| Compound | System | Functional | Result |
|---|---|---|---|
| surface formed when 4.7 F atoms per nm² are added to clean Ge(100) with p(2×2) dimer buckling | recoil ejection of F from the surface, single trajectory, topmost F bonded to 1 surface Ge atom and given 5.18 eV of kinetic energy along the outward normal, 1.28 nm² supercell, T = 0 K | r2SCAN molecular dynamics | F_restoring on F at t = 7.81 fs 3.43 eV/Å; F_restoring on F at t = 17.49 fs 2.51 eV/Å; F_restoring on F at t = 30.19 fs 1.19 eV/Å; F_restoring on F at t = 43.3 fs 0.69 eV/Å; F_restoring on F at t = 61.89 fs 0.34 eV/Å |
| fluorinated anatase TiO2(101), with 5.2 terminal F and 5.2 bridging F per nm² | recoil ejection of F from the surface, single trajectory, topmost F bonded to 1 surface Ti atom and given 6.392 eV of kinetic energy along the outward normal, 1.16 nm² supercell, T = 0 K | r2SCAN molecular dynamics | F_restoring on F at t = 7.02 fs 4.10 eV/Å; F_restoring on F at t = 15.72 fs 3.04 eV/Å; F_restoring on F at t = 27.25 fs 1.72 eV/Å; F_restoring on F at t = 39.7 fs 0.81 eV/Å; F_restoring on F at t = 57.43 fs 0.27 eV/Å |